Simulation summary

According to PBEsol, the neutral O vacancy (V(O)) (next to 3 Ga) in ordered In₀.₅Ga₀.₂₅Al₀.₂₅O (P3̄m1, no. 164) (pure-element reservoirs, 32-atom supercell) (remark: doubtful) has a ΔEf of 4.4 eV.